First-principles data

We ran r2SCAN+rVV10 on BeSiP2 in I-42d and found that its incompressibility is 101 GPa.
We ran r2SCAN+U on Mo7ZrCr8F48 in No. 148 (remark: the magnetic order is undecided) and found that its highest magnetic moment on any atom is 2.51 Bohr magnetons, its Js is 0.06 T, its absolute DOS spin polarization at EF is 100 % and its E(lowest non-FM order) − E(FM) is -9 meV per magnetic atom.
We ran r2SCAN on Tl4Sm5 in No. 193 and found that its atomic volume is 29.3 Å3/atom.
We ran band alignment in G0W0 (on r2SCAN's bands) on a (100)-oriented surface of potassium tetrafluorochlorate in No. 140 and found that its G₀W₀ ionization energy (IE) of the lowest-energy facet is 10.19 eV and its E_vac − E_CBM (G0W0, most stable face) is 2.13 eV.
When InAg2BS4 in No. 82 is calculated with an optimally tuned hybrid (PBE-based, with a spin-orbit correction), the offset of the lowest direct gap above the band gap, calculated with the optimally tuned hybrid is 0.24 eV.
We ran r2SCAN on a (110)-oriented surface of In8Ag4Sr in No. 139 and found that its vacuum work function is 4.11 eV.
We ran r2SCAN on GaCu2Sc6 in No. 71 and found that its mass density is 4.24 g/cc, its ΔE vs. competing phases is 37 meV/atom, its cohesive energy (E_coh) is 4.15 eV per atom and its DOS at EF is 0.83 per eV per atom.
When VTi4SiSb2 in No. 140 is calculated with r2SCAN, the mass density is 6.31 g/cc, the ΔE vs. competing phases is -8 meV/atom, the cohesive energy (E_coh) is 4.80 eV per atom and the DOS at EF is 0.80 per eV per atom.
When Sn3La5Ca in No. 193 is calculated with r2SCAN, the highest magnetic moment on any atom is 0.62 Bohr magnetons, the Js is 0.14 T, the absolute DOS spin polarization at EF is 24 % and the E(lowest non-FM order) − E(FM) is 15 meV per magnetic atom.
We ran r2SCAN, against HSE06's band edges on Mn on Te's site in TeSeO4 in Ima2 and found that its donor ionization energy is 4.11 eV and its acceptor charge transition level referenced to the VBM is 1.49 eV.
We ran r2SCANh on Mg16Sn15GeP32 in I-4 and found that its calculated energy gap is 2.29 eV.
We ran r2SCAN on anti-CdI2-type tantalum hemicarbide (no spin) and found that its calculated energy gap is 0.00 eV. As measured, Ta2C (P-3m1) has a band gap of 0 eV (a metal, no gap).
When a (0001)-oriented surface of Zr2B in No. 166 is calculated with the study of adsorption in HSE06 (starting from r2SCAN's structures), the HSE06 adsorption energy of O is -3.473 eV.
We ran RPBE on a (21-30)-oriented surface of Cu2Co3Ce in No. 191 and found that its surface energy per unit area is 1.39 J/m2.
We ran derived from HSE06, and from the study of self-trapping (r2SCAN, with the carrier's self-interaction removed), with any spin-orbit correction on potassium tellurite in No. 147 and found that its calculated conduction band minimum relative to the small hole polaron level, with any spin-orbit correction to Eg is 3.11 eV.
When Nb2MnCo3 in P63/mmc is calculated with r2SCAN, the calculated energy gap is 0.00 eV.